crystal; symmetry; system; method; remark; result; expt.
CsCl-type VMn; -; -; DFT (r2SCAN); -; "volumetric mass density 6.68 g/cc; formation energy ΔE_cp relative to the most competing phases -57 meV per atom; cohesive energy 4.17 eV/atom; total DOS at the Fermi energy 0.62 per eV per atom"; -
orthorhombic SiTe; Cmc2_1, #36; -; r2SCAN+D4; -; cell volume per atom 29.0 Å³/atom; -
Mg15CdZn8Se16S8; P1; -; r2SCANh; -; cell volume per atom 23.9 Å³/atom; -
monoclinic Y4BeBr5; C2/m, #12; -; DFT (r2SCAN); -; net magnetic moment μ 0.00 Bohr magnetons per atom; -
tetragonal CrBe8Sn4Si3P16; I-4, #82; -; DFT (r2SCAN); -; cell volume per atom 18.3 Å³/atom; -
tetragonal RbAgO; I4/mmm, #139; -; hybrid DFT (HSE06); -; "theoretical minimum direct band gap 2.79 eV; theoretical E_g^SOC 2.76 eV; volumetric mass density 4.63 g/cc; formation energy ΔE_cp relative to the most competing phases -91 meV per atom"; -
monoclinic Li2Sn2S3; C2/m, #12; -; r2SCAN+rVV10; -; "G-modulus 21 GPa; Young modulus 51 GPa"; -
(110) monoclinic Ag2HgSe2 surface; C2/m, #12; -; r2SCAN+rVV10; -; E_surf 0.37 J m⁻²; -
monoclinic Sr7Ag8Mg(AsO4)8; Cm, #8; -; hybrid DFT (HSE06); -; ΔH_f -1.68 eV/atom; -
hexagonal AgCd3; P-6m2, #187; -; DFT (r2SCAN); -; cell volume per atom 20.1 Å³/atom; -
CaInI3; Cmcm; (010) surface; r2SCAN+rVV10; -; E_surf 0.19 J m⁻²; -
KUBr6; R-3; -; r2SCAN+rVV10; -; cell volume per atom 33.9 Å³/atom; -
monoclinic Ba2SiTe2S2; P2_1/m, #11; -; r2SCAN+rVV10; -; "degree of elongation of the equilibrium particle shape 1.08; flatness of the equilibrium crystal habit 1.188; proportion of the equilibrium particle surface occupied by the dominant facet type 35 %; mean surface energy of the equilibrium morphology 0.40 J m⁻²; formation energy of a 5 nm nanoparticle -1.527 eV/atom; sphericity of the Wulff shape 0.87"; -
orthorhombic CaBiCrO5; Pbca, #61; -; r2SCAN+U; -; interstitial lithium storage capacity 69 mAh/g; -
rhombohedral Ca4CoO6; R-3c, #167; along: 1 1 0; r2SCAN+rVV10; -; "theoretical tensile strength 16.3 GPa; strain at ultimate tensile strength (UTS) 20 %"; -
(310) cubic Mn3SnC surface; Pm-3m, #221; -; DFT (r2SCAN); -; work function φ 4.16 eV; -
Ta7S12; C2/m; (001) surface; r2SCAN+rVV10; -; E_surf 0.21 J m⁻²; -
alpha-B; R-3m, #166; -; DFT (r2SCAN); -; ΔH_f 0.00 eV/atom; B (amorphous): formation enthalpy 3.8 kJ/mol (298 K)
orthorhombic Pr2Ir3Ge5; Ibam, #72; -; DFT (r2SCAN); -; bulk modulus B 146 GPa; -
hexagonal Hf5CuPb3; P6_3/mcm, #193; -; DFT (r2SCAN); -; "G-modulus 64 GPa; Young modulus 162 GPa"; -
monoclinic SrCaTbBiO6; P2_1, #4; -; hybrid DFT (HSE06); 4f levels left out; theoretical minimum direct band gap 4.00 eV; -
rhombohedral GeTe; -; -; r2SCANh; -; theoretical E_g 0.84 eV; optical gap 0.5 eV
triclinic Na2Mn3O7; P-1, #2; -; r2SCAN+U; -; "G-modulus 34 GPa; Young modulus 90 GPa"; -
(101) monoclinic Cu2ZnGeTe2Se2 surface; C2, #5; -; r2SCAN+rVV10; -; "ionisation potential from a semi-local functional 4.99 eV; electron affinity χ from a semilocal functional 4.86 eV"; -